First-principles data

| compound | symmetry | method | mixing energy relative to SrCu$_{2}$O$_{2}$ and CaCu$_{2}$O$_{2}$ in the I41/amd structure [meV per atom] |
|---|---|---|---|
| SrCaCu$_{4}$O$_{4}$ | I$\bar{4}$m2 | HSE06 | 6.730 |